Calculated properties

Q: What does transition-state theory on r2SCAN+rVV10 give for tris(cyclopentadienyl)lanthanum adsorbed on a full inhibitor layer of (dimethylamino)trimethylsilane (bound by SiMe3(NMe2) → SiC5H14N* + ½ H2; 2.0 per nm²) on W(110) (clean surface) (in-plane cell area 1.48 nm²) (remark: not checked against measurements; it binds more strongly between the inhibitors; with estimated vibrations)?
A: The log10(ν$_{des}$ / s⁻¹) for desorption of the intact molecule at 250 °C is 19.6.

Q: What does r2SCAN+rVV10 give for the reaction [C6H5N]H* + CoCp(CO)2 → [C6H5N]Co(CO)2* + CpH (CoCp(CO)2 = dicarbonyl(cyclopentadienyl)cobalt) at a full inhibitor layer of aniline (bound by aniline → C6H6N* + ½ H2; 2.0 per nm²), less one molecule per cell, on Co(0001) (clean surface) (in-plane cell area 1.47 nm²) (remark: not checked against measurements; other bonds change too)?
A: The ΔE$_{TS}$ (vs. separated reactants) is -1.07 eV, the barrier height measured from the adsorbed state is 1.66 eV and the reaction energy before product desorption, relative to the separated reactants is -2.12 eV.

Q: What does transition-state theory on rev-vdW-DF2//r2SCAN+rVV10 give for the reaction C8H17S* + H2 → OctSH + H* at a full inhibitor layer of 1-octanethiol (bound by OctSH → C8H17S* + ½ H2; 5.6 per nm²) on clean TiN(100) (supercell area 1.78 nm², p$_{gas}$ = 10 Pa) (remark: r2SCAN+rVV10 missed its lab check on layers' densities and losses)?
A: The E$_{A}$ (Arrhenius) for volatile product desorption at 250 °C is 1.18 eV and the decadic logarithm of the rate constant for release of the gaseous product from the surface in s⁻¹ at 250 °C is 9.7.

Task: estimate the r2SCAN+rVV10 result for bis(cyclopentadienyl)nickel adsorbed on methylated amorphous SiO2 (a model of SiOCH), with 2.8 Si-CH3 and 1.4 OH per nm² (1.45 nm² cell) (remark: not checked against measurements; one patch of a glass that a learned potential made; the slab may have a lower form).
Answer: adsorption energy for molecular (undissociated) adsorption, negative if favourable -0.64 eV

Q: What does optB88-vdW//r2SCAN+rVV10 give for (cyclopentadienyl)tris(dimethylamido)hafnium adsorbed on a full inhibitor layer of (dimethylamino)dimethyl(octyl)silane (bound by SiMe2(nOct)(NMe2) → SiC12H28N* + ½ H2; 1.3 per nm²), less one molecule per cell, on bare Cu(111) (1.48 nm² cell) (remark: not checked against measurements)?
A: The adsorption energy for molecular (undissociated) adsorption, negative if favourable is -1.60 eV.

Q: What does ωB97M-V//r2SCAN+rVV10 give for the reaction F* + HfCp(NMe2)3 → NMe2* + Hf(C5H5)F(NMe2)2 (HfCp(NMe2)3 = (cyclopentadienyl)tris(dimethylamido)hafnium) on non-crystalline HfO$_{2}$ with an areal fluorine density of 6.7 atoms nm⁻² (in-plane cell area 1.19 nm²) (remark: not checked against measurements; one patch of a glass that a learned potential made; the slab has a lower form)?
A: The reaction energy before product desorption, relative to the separated reactants is -1.87 eV, the reaction energy to the fully separated products, referenced to the separated reactants is -0.21 eV and the E$_{des}$ of the gaseous product is 1.66 eV.

Task: estimate the transition-state theory on r2SCAN+rVV10 result for bis(cyclopentadienyl)dimethylhafnium adsorbed on a full inhibitor layer of (dimethylamino)trimethylsilane (bound by SiMe3(NMe2) → SiC5H14N* + ½ H2; 1.9 per nm²) on Ru(0001) (clean surface) (in-plane cell area 1.57 nm²) (remark: not checked against measurements; with estimated vibrations).
Answer: molecular desorption activation energy from the local Arrhenius slope at 250 °C 0.51 eV, log10(ν$_{des}$ / s⁻¹) for desorption of the intact molecule at 250 °C 17.8, log10 of the molecular desorption rate constant in s⁻¹ at 150 °C 11.7 and log10 of the molecular desorption rate constant in s⁻¹ at 250 °C 12.9

Q: What does HSE06-D3(BJ)//r2SCAN+rVV10 give for the reaction O-H* + Mo(PhEt)2 → O-Mo(PhEt)(PhEt·H)* (Mo(PhEt)2 = bis(ethylbenzene)molybdenum) on amorphous MoO3 with 4.1 OH per nm² (a model of molybdenum's native oxide) (1.46 nm² cell) (remark: r2SCAN+rVV10 missed its lab check on barriers; a higher saddle may lie on the way; a lower path may exist; one patch of a glass that a learned potential made; other bonds change too)?
A: The barrier height measured from the adsorbed state is 1.59 eV and the ΔE$_{TS}$ (vs. separated reactants) is -0.94 eV.

Task: estimate the transition-state theory on rev-vdW-DF2//r2SCAN+rVV10 result for the reaction N-H* + MoCp2H2 → N-MoH2(C5H5)* + CpH (MoCp2H2 = bis(cyclopentadienyl)dihydridomolybdenum) at a full inhibitor layer of acetic acid (bound by AcOH + NH2* → C2H3O2* + NH3; 4.3 per nm²) on amorphous Si$_{3}$N$_{4}$ surface with 4.3 NH$_{2}$ nm⁻² and 4.3 NH nm⁻² (supercell area 1.16 nm², p$_{gas}$ = 10 Pa) (remark: not checked against measurements; from a constrained structure, not a true saddle; its edge-sharing tetrahedra may be unusually reactive; one patch of a glass that a learned potential made; other bonds change too; the slab has a lower form; with estimated vibrations).
Answer: log10(r$_{net}$ / s⁻¹) per site at 150 °C, competing reactions neglected -31.9, log10(r$_{net}$ / s⁻¹) per site at 250 °C, competing reactions neglected -26.1 and log10(r$_{net}$ / s⁻¹) per site at 350 °C, competing reactions neglected -22.1

Task: estimate the optB88-vdW//r2SCAN+rVV10 result for tetrakis(dimethylamido)hafnium adsorbed on a full inhibitor layer of butanethiol (bound by BuSH → C4H9S* + ½ H2; 6.5 per nm²), less one molecule per cell, on clean NiAl(110) (in-plane cell area 0.92 nm²) (remark: not checked against measurements; the reference layer relaxed to a lower form).
Answer: adsorption energy for molecular (undissociated) adsorption, negative if favourable -1.12 eV

Q: What does transition-state theory on HSE06-D3(BJ)//r2SCAN+rVV10 give for MoO2Cl2 adsorbed on a full inhibitor layer of (dimethylamino)dimethyl(3,3,3-trifluoropropyl)silane (bound by SiMe2(C2H4CF3)(NMe2) + H* → SiC5H10F3* + C2H7N; 1.8 per nm²), less one molecule per cell, on non-crystalline Al$_{2}$O$_{3}$ with 7.2 surface OH groups per square nanometer (in-plane cell area 1.11 nm²) (remark: not checked against measurements; one patch of a glass that a learned potential made; the slab has a lower form; with estimated vibrations)?
A: The molecular desorption activation energy from the local Arrhenius slope at 400 °C is 1.61 eV, the log10 of the molecular desorption rate constant in s⁻¹ at 250 °C is 2.3, the log10 of the molecular desorption rate constant in s⁻¹ at 400 °C is 5.7 and the log10 of the molecular desorption rate constant in s⁻¹ at 550 °C is 7.9.

Task: estimate the transition-state theory on rev-vdW-DF2//r2SCAN+rVV10 result for the reaction Si3H8 → Si2H5* + SiH3* on buckled-dimer p(2×2) phase of the clean (100) face of germanium (supercell area 1.28 nm², p$_{gas}$ = 10 Pa) (remark: this method missed its lab check on sticking probabilities; a lower path may exist; with estimated vibrations).
Answer: log10[k(250 °C)/s⁻¹] for the adsorbed precursor state reacting 5.1